DFT results

Formula & Space group & Case & Theory & Result \\
\hline
protoenstatite (MgSiO₃) & - & conduction electrons & r2SCAN+SOC & Seebeck coefficient at 600 K (doping 1e+18 per cm³) -479 μV/K; Seebeck coefficient at 600 K (doping 1e+19 per cm³) -284 μV/K; Seebeck coefficient at 600 K (doping 1e+20 per cm³) -113 μV/K \\
ordered CdSn₀.₅Si₀.₅P₂ & I4̄, tetragonal & at a temperature of 600 K & DFT-r2SCAN & lattice thermal conductivity (a) 5.4 W/(m K); lattice thermal conductivity (b) 5.4 W/(m K); lattice thermal conductivity (c) 4.8 W/(m K) \\
In₂CrF₅ & P1̄, triclinic & - & r2SCAN+U+rVV10 & magnetisation 0.29 T \\
La3AlVS7 & P63 & - & DFT-r2SCAN & volume 23 Å³ per atom \\